First-principles data

Within r²SCAN+rVV10, the reaction Si-C + HCl → Si-Cl + H-C of one molecule with one Si-C bond in hydrogenated amorphous silicon carbon nitride (SiCN:H) with 39 at.% H (model composition Si36N22C28H54) (reactant complex at a single typical site: bond length 1.87 Å, Si under attack with 1 N and 3 C neighbors, departing C with 2 H and 2 Si neighbors at 105°, 113° and 117° to the bond) (remark: the glass is a bond-switching model) is found to have a Bader charge of the attacked Si of 2.86 e, a Bader charge of the leaving C of -1.46 e, a Bader charge of the molecule's Cl of -0.33 e and a Bader charge of the transferred H of 0.32 e.